Simulation summary

r2SCAN predicts that interstitial copper (Cu<sub>i</sub>) in L12 AlCu<sub>3</sub> has a single-atom copper binding energy in the host of -2.88 eV, a lattice volume expansion due to a single copper interstitial of 21.3 Å^3 and a net cell magnetic moment change ΔM for one added Cu atom of 0.00 μB.